DFT results

Crystal, Symmetry, Theory, Remark, Highest Γ-point phonon frequency [cm-1]
LaGaTeO6, P-31c, DFT-r2SCAN, without LO-TO splitting, 739
AgBS2, P21, DFT-r2SCAN, without LO-TO splitting, 911
Fr2LiCeBr6, Fm-3m, r2SCAN+U, without LO-TO splitting, 197
YMgInTe3, Cmcm, r2SCAN+rVV10, without LO-TO splitting, 289
IrS4, P21/c, r2SCAN+rVV10, without LO-TO splitting, 501
Sr2Co3O8, P-1, r2SCAN+U, without LO-TO splitting, 679
SrAgAs, P-62m, DFT-r2SCAN, without LO-TO splitting, 168
Sr3Ti2VO9, C2/m, r2SCAN+U, without LO-TO splitting, 829
AcHgIO6, P312, DFT-r2SCAN, has imaginary modes; without LO-TO splitting, 708
K2MnSe2, Ibam, r2SCAN+rVV10, without LO-TO splitting, 237
Pb2NiWO6, Fm-3m, r2SCAN+U, has imaginary modes; without LO-TO splitting, 849
LaMo3(BO3)4, R32, r2SCAN+U, without LO-TO splitting, 1323